gaseous GeMe3(NiPr2) (name: (diisopropylamino)trimethylgermane) was studied in ωB97X-D3(BJ), where its net Hirshfeld charge on the Ge atom equals 0.43 e, its Hirshfeld charge on each CH3 ligand equals -0.10 e and its Hirshfeld charge on the diisopropylamido ligand equals -0.14 e.